formula & symmetry & functional & remark & E$_{f}$ [eV atom⁻¹] \\
\hline
ordered Ga$_{0.5}$Al$_{0.5}$P & Cm, monoclinic & MACE-MPA-0 (machine-learned potential) & - & -0.53 \\
HgGeO3 & R32, No. 155 & SevenNet-l3i5 (machine-learned potential) & - & -0.91 \\
Mo$_{2}$W$_{2}$Se$_{7}$Te & Pm, monoclinic & DFT-LDA & doubtful: it includes the strain energy of another functional's geometry & -0.60 \\
LaTi2RuO6 & Cm & SevenNet-l3i5 (machine-learned potential) & doubtful & -2.41 \\